First-principles data

| formula | symmetry | functional | result |
|---|---|---|---|
| Au₂Si | Cmcm | r²SCAN | density 12.00 g/cm³; mean distance to the nearest neighbour 2.410 Å; lattice constant a 7.030 Å; lattice constant b 6.543 Å; lattice constant c 5.078 Å; shortest distance from Au to another atom 2.410 Å |
| AuB | P-3m1 | r²SCAN | density 13.30 g/cm³; mean distance to the nearest neighbour 1.996 Å; lattice constant a 2.975 Å; lattice constant c 6.768 Å; mean distance from the Au site to its 4 nearest neighbours 2.652 Å |